DFT results

Formula	Space group	System	Method	Remark	Workfunction [eV]
chromium tetraboride (CrB4)	Immm	(110) face, d_slab = 4.8 Å	PBE	doubtful	5.14
MgAl2	-	(0001)-oriented film, film thickness ~7 Å, {111}-oriented with respect to the parent cubic axes, Tl in place of the outermost Al	PBE	-	3.70
iron (Fe)	-	(001)-oriented film, t ≈ 7 Å, outermost Fe atoms replaced with Co	WC	-	3.44
CoFe	Imma	(001) face, d_slab = 11.9 Å	PBEsol	-	5.01